Simulation summary

RuAl (ruthenium aluminide) (space group Pm-3m, no. 221), under [221] uniaxial tensile stress by DFT-r2SCAN (remark: run without spin, though a magnetic state lies lower at the highest stress) → length of the most stretched Ru–Al bond at 0% tensile strain 2.582 Å, length of the most stretched Ru–Al bond at 1% tensile strain 2.604 Å, length of the most stretched Ru–Al bond at 2.5% tensile strain 2.639 Å, length of the most stretched Ru–Al bond at 5% tensile strain 2.698 Å, length of the most stretched Ru–Al bond at 7.5% tensile strain 2.759 Å, length of the most stretched Ru–Al bond at 10% tensile strain 2.822 Å